Calculated properties

At the MS1 level, Ba3BiAsS8 (P3m1) (remark: doubtful: the cell and its end members may not have kept one structure) shows a ΔH$_{mix}$ relative to Ba$_{3}$As$_{2}$S$_{8}$ (P-3m1) and Ba$_{3}$Bi$_{2}$S$_{8}$ (P-3m1) of 9.126 meV/atom.